formula	space group	method	result
ZnCdMg4O6	P-3m1, #164	PBEsol	C13 88.89 GPa; C33 315.9 GPa; C44 76.13 GPa; ν_VRH 0.266; longitudinal sound velocity v_l (polycrystalline) 7.379 km s⁻¹; S-wave velocity of the polycrystalline material 4.167 km s⁻¹
MgLuNO	P4/mmm, #123	PBEsol	C13 88.54 GPa; C33 371.0 GPa; C44 132.1 GPa; ν_VRH 0.190; longitudinal sound velocity v_l (polycrystalline) 6.481 km s⁻¹; S-wave velocity of the polycrystalline material 4.008 km s⁻¹
Zn4CdTe4S	I-4, #82	LDA	C13 46.54 GPa; C33 79.45 GPa; C44 33.66 GPa; ν_VRH 0.309; longitudinal sound velocity v_l (polycrystalline) 3.973 km s⁻¹; S-wave velocity of the polycrystalline material 2.091 km s⁻¹
Nb2WZn	P4/mmm	HSE06	C13 134.3 GPa; C33 249.3 GPa; C44 84.48 GPa; ν_VRH 0.306; longitudinal sound velocity v_l (polycrystalline) 5.269 km s⁻¹; S-wave velocity of the polycrystalline material 2.784 km s⁻¹
ZnAg2I4	P-42m, #111	GFN1-xTB (tight binding)	C13 13.08 GPa; C33 24.18 GPa; C44 10.42 GPa; ν_VRH 0.301; longitudinal sound velocity v_l (polycrystalline) 2.227 km s⁻¹; S-wave velocity of the polycrystalline material 1.187 km s⁻¹
CaCuTeF	P4/nmm	PBEsol	C13 48.56 GPa; C33 79.71 GPa; C44 8.52 GPa; ν_VRH 0.379; longitudinal sound velocity v_l (polycrystalline) 3.905 km s⁻¹; S-wave velocity of the polycrystalline material 1.723 km s⁻¹
Cd2YAsO6	R3, #146	HISS	C13 123.5 GPa; C33 199.7 GPa; C44 89.80 GPa; ν_VRH 0.297; longitudinal sound velocity v_l (polycrystalline) 6.534 km s⁻¹; S-wave velocity of the polycrystalline material 3.509 km s⁻¹
Sr3As2	P-3m1, #164	PBEsol	C13 29.57 GPa; C33 33.81 GPa; C44 28.81 GPa; ν_VRH 0.293; longitudinal sound velocity v_l (polycrystalline) 3.694 km s⁻¹; S-wave velocity of the polycrystalline material 2.000 km s⁻¹
ZnCdMgTe3	P6_3mc, #186	PBEsol	C13 27.19 GPa; C33 75.25 GPa; C44 11.85 GPa; ν_VRH 0.342; longitudinal sound velocity v_l (polycrystalline) 3.455 km s⁻¹; S-wave velocity of the polycrystalline material 1.695 km s⁻¹
AlZnTi2	P4/mmm, #123	HSE06	C13 91.91 GPa; C33 158.1 GPa; C44 108.7 GPa; ν_VRH 0.276; longitudinal sound velocity v_l (polycrystalline) 6.327 km s⁻¹; S-wave velocity of the polycrystalline material 3.517 km s⁻¹
ZnBeS2	P3m1, #156	PBEsol	C13 46.14 GPa; C33 192.7 GPa; C44 38.02 GPa; ν_VRH 0.279; longitudinal sound velocity v_l (polycrystalline) 6.487 km s⁻¹; S-wave velocity of the polycrystalline material 3.591 km s⁻¹
NaLiCl2	I-42d, #122	PBEsol	C13 19.68 GPa; C33 18.34 GPa; C44 8.96 GPa; ν_VRH 0.401; longitudinal sound velocity v_l (polycrystalline) 3.811 km s⁻¹; S-wave velocity of the polycrystalline material 1.549 km s⁻¹
SnC5Si2	I-4, #82	GFN1-xTB (tight binding)	C13 169.8 GPa; C33 395.7 GPa; C44 183.5 GPa; ν_VRH 0.245; empirically estimated Vickers hardness 22.45 GPa; longitudinal sound velocity v_l (polycrystalline) 9.517 km s⁻¹
GaInLa2	P4/mmm, #123	HSE06	C13 43.83 GPa; C33 73.03 GPa; C44 42.95 GPa; ν_VRH 0.276; longitudinal sound velocity v_l (polycrystalline) 3.695 km s⁻¹; S-wave velocity of the polycrystalline material 2.055 km s⁻¹
Al2IrNb	P4/mmm, #123	PBEsol	C13 144.6 GPa; C33 233.2 GPa; C44 134.2 GPa; ν_VRH 0.280; longitudinal sound velocity v_l (polycrystalline) 5.799 km s⁻¹; S-wave velocity of the polycrystalline material 3.207 km s⁻¹
Ga5In3P8	P3m1, #156	PBEsol	C13 37.20 GPa; C33 167.4 GPa; C44 33.71 GPa; ν_VRH 0.267; empirically estimated Vickers hardness 6.294 GPa; longitudinal sound velocity v_l (polycrystalline) 5.443 km s⁻¹